DFT results

Rb₂CdHf₃O₈ [R3m]; DFT (r2SCAN); O 2p electron count per atom (filled states) 5.0; O 2p-band center vs. VBM (occupied states) -1.97 eV
Mg₅Ag₃In [P6₃/mcm]; DFT (r2SCAN); Ag 4d electron count per atom (filled states) 9.9; centre of gravity of the occupied Ag 4d states with respect to the Fermi energy -5.52 eV; In 5s electron count per atom (filled states) 1.4; centre of gravity of the occupied In 5s states with respect to the Fermi energy -5.81 eV; In 5p electron count per atom (filled states) 3.1; centre of gravity of the occupied In 5p states with respect to the Fermi energy -3.35 eV
CuI3 [P-1]; r2SCAN+rVV10; Cu 3d electron count per atom (filled states) 9.6; centre of gravity of the occupied Cu 3d states with respect to the Fermi energy -2.41 eV; I 5p electron count per atom (filled states) 5.2; centre of gravity of the occupied I 5p states with respect to the Fermi energy -2.50 eV
CaPdPt₂Si₂ [P3̄m1]; DFT (r2SCAN); Pd 4d electron count per atom (filled states) 9.3; centre of gravity of the occupied Pd 4d states with respect to the Fermi energy -3.57 eV; Pt 5d electron count per atom (filled states) 9.0; centre of gravity of the occupied Pt 5d states with respect to the Fermi energy -4.18 eV; Si 3p electron count per atom (filled states) 3.0; centre of gravity of the occupied Si 3p states with respect to the Fermi energy -4.11 eV
SrMg₂In₂ [I4/mmm]; DFT (r2SCAN); In 5s electron count per atom (filled states) 1.5; centre of gravity of the occupied In 5s states with respect to the Fermi energy -5.53 eV; In 5p electron count per atom (filled states) 3.3; centre of gravity of the occupied In 5p states with respect to the Fermi energy -1.61 eV
InTe [R3m]; r2SCAN+rVV10; In 5s electron count per atom (filled states) 1.2; In 5s-band center vs. VBM (occupied states) -5.99 eV; In 5p electron count per atom (filled states) 1.8; Te 5s electron count per atom (filled states) 1.7; Te 5s-band center vs. VBM (occupied states) -11.33 eV; Te 5p electron count per atom (filled states) 4.3
Cu2ZnIn [P4/mmm]; DFT (r2SCAN); Cu 3d electron count per atom (filled states) 9.8; centre of gravity of the occupied Cu 3d states with respect to the Fermi energy -3.64 eV; Zn 3d electron count per atom (filled states) 10; centre of gravity of the occupied Zn 3d states with respect to the Fermi energy -7.95 eV; In 5s electron count per atom (filled states) 1.2; centre of gravity of the occupied In 5s states with respect to the Fermi energy -6.56 eV
Y₂FePt₃Ge₄ [P4̄m2]; DFT (r2SCAN); Ge 4s electron count per atom (filled states) 1.4; centre of gravity of the occupied Ge 4s states with respect to the Fermi energy -9.37 eV; Ge 4p electron count per atom (filled states) 3.0; centre of gravity of the occupied Ge 4p states with respect to the Fermi energy -3.95 eV
La₄Al₆O₁₅ [C2/c]; DFT (r2SCAN); La 5d electron count per atom (filled states) 1.1; La 5d-band center vs. VBM (occupied states) -2.02 eV; La 4f electron count per atom (filled states) 0.2; La 4f-band center vs. VBM (occupied states) -1.19 eV; Al 3p electron count per atom (filled states) 0.7; Al 3p-band center vs. VBM (occupied states) -2.83 eV
C₇H₇BrO [P2₁]; r2SCAN+rVV10; C 2p electron count per atom (filled states) 2.8; C 2p-band center vs. VBM (occupied states) -4.69 eV; H 1s electron count per atom (filled states) 0.7; H 1s-band center vs. VBM (occupied states) -5.79 eV; O 2p electron count per atom (filled states) 4.8; O 2p-band center vs. VBM (occupied states) -4.07 eV
Er₃O₂F₅ [Pnma]; DFT (r2SCAN); Er 5d electron count per atom (filled states) 1.1; Er 5d-band center vs. VBM (occupied states) -3.07 eV; O 2p electron count per atom (filled states) 4.9; O 2p-band center vs. VBM (occupied states) -1.05 eV; F 2p electron count per atom (filled states) 5.6; F 2p-band center vs. VBM (occupied states) -3.67 eV
Pd₆BiSb [Pmma]; DFT (r2SCAN); Sb 5s electron count per atom (filled states) 1.6; centre of gravity of the occupied Sb 5s states with respect to the Fermi energy -10.16 eV; Sb 5p electron count per atom (filled states) 3.2; centre of gravity of the occupied Sb 5p states with respect to the Fermi energy -4.55 eV
Hf₂PS [R3m]; DFT (r2SCAN); Hf 5d electron count per atom (filled states) 3.2; centre of gravity of the occupied Hf 5d states with respect to the Fermi energy -3.95 eV; P 3p electron count per atom (filled states) 3.7; centre of gravity of the occupied P 3p states with respect to the Fermi energy -4.83 eV; S 3p electron count per atom (filled states) 4.5; centre of gravity of the occupied S 3p states with respect to the Fermi energy -5.96 eV
Li2PtAu5 [I4/mmm]; DFT (r2SCAN); Pt 5d electron count per atom (filled states) 9.3; centre of gravity of the occupied Pt 5d states with respect to the Fermi energy -2.43 eV; Au 5d electron count per atom (filled states) 9.7; centre of gravity of the occupied Au 5d states with respect to the Fermi energy -4.41 eV
rankinite (Ca₃Si₂O₇); DFT (r2SCAN); Si 3p electron count per atom (filled states) 0.9; Si 3p-band center vs. VBM (occupied states) -3.58 eV; O 2p electron count per atom (filled states) 5.3; O 2p-band center vs. VBM (occupied states) -2.03 eV
Zr2RuZn [P4/mmm]; DFT (r2SCAN); Zr 4d electron count per atom (filled states) 3.2; centre of gravity of the occupied Zr 4d states with respect to the Fermi energy -2.34 eV; Ru 4d electron count per atom (filled states) 7.3; centre of gravity of the occupied Ru 4d states with respect to the Fermi energy -2.84 eV; Zn 3d electron count per atom (filled states) 9.9; centre of gravity of the occupied Zn 3d states with respect to the Fermi energy -7.40 eV
Rb₂KCrF₆ [I4/m]; r2SCAN+U; F 2p electron count per atom (filled states) 5.7; F 2p-band center vs. VBM (occupied states) -3.44 eV
PdPtCuSb [F4̄3m]; DFT (r2SCAN); Sb 5s electron count per atom (filled states) 1.6; centre of gravity of the occupied Sb 5s states with respect to the Fermi energy -10.26 eV; Sb 5p electron count per atom (filled states) 3.3; centre of gravity of the occupied Sb 5p states with respect to the Fermi energy -4.95 eV
CsZnUSe₃ [Cmcm]; r2SCAN+rVV10; Cs 5p electron count per atom (filled states) 6.0; Cs 5p-band center vs. VBM (occupied states) -9.95 eV; Zn 3d electron count per atom (filled states) 10; Zn 3d-band center vs. VBM (occupied states) -8.48 eV; U 6d electron count per atom (filled states) 2.0; U 5f electron count per atom (filled states) 3.2
YSc₂As₃ [P3̄m1]; DFT (r2SCAN); Y 4d electron count per atom (filled states) 2.0; Sc 3d electron count per atom (filled states) 1.7; As 4s electron count per atom (filled states) 1.6; centre of gravity of the occupied As 4s states with respect to the Fermi energy -10.57 eV; As 4p electron count per atom (filled states) 4.0; centre of gravity of the occupied As 4p states with respect to the Fermi energy -2.50 eV
VOSe [P3m1]; r2SCAN+rVV10; V 3d electron count per atom (filled states) 3.3; centre of gravity of the occupied V 3d states with respect to the Fermi energy -3.00 eV; O 2p electron count per atom (filled states) 4.9; centre of gravity of the occupied O 2p states with respect to the Fermi energy -5.56 eV; Se 4p electron count per atom (filled states) 4.2; centre of gravity of the occupied Se 4p states with respect to the Fermi energy -3.42 eV
full-Heusler YPd₂Bi; DFT (r2SCAN); Bi 6p electron count per atom (filled states) 3.5; centre of gravity of the occupied Bi 6p states with respect to the Fermi energy -3.62 eV
SrNi₂SnSb [P4/nmm]; DFT (r2SCAN); Ni 3d electron count per atom (filled states) 9.0; centre of gravity of the occupied Ni 3d states with respect to the Fermi energy -1.69 eV; Sn 5s electron count per atom (filled states) 1.5; centre of gravity of the occupied Sn 5s states with respect to the Fermi energy -7.64 eV; Sn 5p electron count per atom (filled states) 3.1; centre of gravity of the occupied Sn 5p states with respect to the Fermi energy -3.04 eV
Ac5Bi2O10Cl [C2/m]; DFT (r2SCAN); Bi 6s electron count per atom (filled states) 1.5; Bi 6s-band center vs. VBM (occupied states) -7.97 eV; Bi 6p electron count per atom (filled states) 1.6; Bi 6p-band center vs. VBM (occupied states) -3.03 eV; Ac 6d electron count per atom (filled states) 1.1; Ac 6d-band center vs. VBM (occupied states) -1.84 eV
BaRhBiSb [Cmcm]; r2SCAN+rVV10; Bi 6p electron count per atom (filled states) 3.8; centre of gravity of the occupied Bi 6p states with respect to the Fermi energy -2.50 eV; Sb 5s electron count per atom (filled states) 1.6; centre of gravity of the occupied Sb 5s states with respect to the Fermi energy -9.82 eV; Sb 5p electron count per atom (filled states) 3.6; centre of gravity of the occupied Sb 5p states with respect to the Fermi energy -3.31 eV
Bi₆WO₁₂ [R3̄]; DFT (r2SCAN); Bi 6s electron count per atom (filled states) 1.7; Bi 6s-band center vs. VBM (occupied states) -8.10 eV; Bi 6p electron count per atom (filled states) 1.3; Bi 6p-band center vs. VBM (occupied states) -3.61 eV; W 5d electron count per atom (filled states) 3.1; W 5d-band center vs. VBM (occupied states) -4.45 eV
SrLa₂Se₄ [I4̄2d]; r2SCAN+rVV10; La 5d electron count per atom (filled states) 1.8; La 4f electron count per atom (filled states) 0.2; La 4f-band center vs. VBM (occupied states) -1.19 eV; Se 4p electron count per atom (filled states) 4.8; Se 4p-band center vs. VBM (occupied states) -1.78 eV
MnFeSi₂ [P4/mmm]; DFT (r2SCAN); Mn 3d electron count per atom (filled states) 6.3; centre of gravity of the occupied Mn 3d states with respect to the Fermi energy -1.99 eV; Fe 3d electron count per atom (filled states) 7.2; centre of gravity of the occupied Fe 3d states with respect to the Fermi energy -2.09 eV; Si 3p electron count per atom (filled states) 2.8; centre of gravity of the occupied Si 3p states with respect to the Fermi energy -5.46 eV
Ca₂Cu₅Au₁₂ [R3̄m]; DFT (r2SCAN); Cu 3d electron count per atom (filled states) 9.8; centre of gravity of the occupied Cu 3d states with respect to the Fermi energy -2.55 eV; Au 5d electron count per atom (filled states) 9.8; centre of gravity of the occupied Au 5d states with respect to the Fermi energy -4.67 eV
Nb₄SiSb₂ [I4/mcm]; DFT (r2SCAN); Nb 4d electron count per atom (filled states) 4.4; centre of gravity of the occupied Nb 4d states with respect to the Fermi energy -2.62 eV; Si 3p electron count per atom (filled states) 2.7; centre of gravity of the occupied Si 3p states with respect to the Fermi energy -4.55 eV; Sb 5s electron count per atom (filled states) 1.5; centre of gravity of the occupied Sb 5s states with respect to the Fermi energy -10.26 eV
Pd₂Au₅In [Pbam]; DFT (r2SCAN); In 5p electron count per atom (filled states) 2.2; centre of gravity of the occupied In 5p states with respect to the Fermi energy -4.37 eV
Er2Al [Pnma]; DFT (r2SCAN); Er 5d electron count per atom (filled states) 2.1; centre of gravity of the occupied Er 5d states with respect to the Fermi energy -1.63 eV; Al 3p electron count per atom (filled states) 2.4; centre of gravity of the occupied Al 3p states with respect to the Fermi energy -1.89 eV